DFT results

GGA-PBEsol predicts that LaFeO3 (R-3c) (spins alternating (0001) planes) (remark: doubtful) has an E − E_FM (reference started ferromagnetic) of 73.84 meV per Fe atom.
PW91 gives LaFe3Si2 (P6/mmm) (spins alternating (0001) planes) (remark: doubtful: it includes the strain energy of another functional's geometry) an E − E_FM (reference started ferromagnetic) of -17.29 meV per Fe atom.
r²SCAN predicts that cubic BaFeO3 (Pm-3m) (no spin) has an E − E_FM (reference started ferromagnetic) of 1841 meV per Fe atom.
GGA-PBE gives α-FeSO₄ (without spin polarization) an E − E_FM (reference started ferromagnetic) of 1380 meV per Fe atom.
r²SCAN predicts that NbFeAs₂Cl₂ (P6̄m2) (spins antiparallel between neighbouring (0001) planes) (remark: doubtful: it includes the strain energy of another functional's geometry) has an E − E_FM (reference started ferromagnetic) of -9.90 meV per Fe atom.
PW91 predicts that PdPtFe₂ (P4/mmm) (spins antiparallel between neighbouring (001) planes) (remark: doubtful: it includes the strain energy of another functional's geometry) has an E − E_FM (reference started ferromagnetic) of 36.82 meV per Fe atom.
WC gives Fe₃Se₄ (C2/m) (without spin polarization) (remark: doubtful: it includes the strain energy of another functional's geometry) an E − E_FM (reference started ferromagnetic) of 5.30 meV per Fe atom.
DFT-LDA predicts that Fe₄RbBaAs₄ (Cmmm) (without spin polarization) (remark: doubtful: it includes the strain energy of another functional's geometry) has an E − E_FM (reference started ferromagnetic) of -8.55 meV per Fe atom.